DFT results

Tl2NiInF6 (Fm-3m, #225) was studied in r²SCAN+U, where its field gradient Vzz (Tl) equals 0.00 ×10²¹ V/m², its field gradient Vzz (Ni) equals 0.00 ×10²¹ V/m², its field gradient Vzz (In) equals 0.00 ×10²¹ V/m², its field gradient Vzz (F) equals 9.17 ×10²¹ V/m² and its field gradient's asymmetry (F) equals 0.00.
Within r²SCAN+U, CsAgFeF6 (Pnma, #62) is found to have an electrons per atom (filled shells, F 2p) of 5.7 and a band centre from the valence band top (filled shells, F 2p) of -2.89 eV.